DFT (r2SCAN) run on Ag6As2Sr in P4/mmm finished: formation enthalpy = -0.28 eV atom⁻¹
DFT (r2SCAN) run on Cu2HIIrLa4Si3 in R3m finished: formation enthalpy = -0.87 eV atom⁻¹
r2SCAN+rVV10 run on AgMgPS4 in Pna21 finished: formation enthalpy = -0.66 eV atom⁻¹
hybrid DFT (HSE06) run on LuO6PaZr in C2/c finished: formation enthalpy = -3.74 eV atom⁻¹
r2SCAN+U run on K2Ni2O7Ti2 in P-31m finished: formation enthalpy = -2.31 eV atom⁻¹
DFT (r2SCAN) run on LaO(NO3) in P-62m finished: formation enthalpy = -1.79 eV atom⁻¹
DFT (r2SCAN) run on Ir2Si in Pnma finished: formation enthalpy = -0.49 eV atom⁻¹
DFT (r2SCAN) run on La2Pd in C2/m finished: formation enthalpy = -0.56 eV atom⁻¹
r2SCAN+rVV10 run on Fe2Ga2S5 in P-3m1 finished: formation enthalpy = -0.65 eV atom⁻¹
r2SCAN+rVV10 run on Ge19Si4Sn3 in P1 finished: formation enthalpy = 0.05 eV atom⁻¹
r2SCAN+rVV10 run on AsCo2MoScSi in Pmn21 finished: formation enthalpy = -0.59 eV atom⁻¹
DFT (r2SCAN) run on TiCo2Ni in P4/mmm finished: formation enthalpy = -0.27 eV atom⁻¹
DFT (r2SCAN) run on O8V7 in I-42m finished: formation enthalpy = -2.37 eV atom⁻¹
DFT (r2SCAN) run on ordered inverse spinel dizinc stannate in P4122 finished: formation enthalpy = -1.73 eV atom⁻¹
DFT (r2SCAN) run on CoSi4 in R-3m finished: formation enthalpy = -0.13 eV atom⁻¹
r2SCAN+rVV10 run on CsCl-type InRh finished: formation enthalpy = -0.53 eV atom⁻¹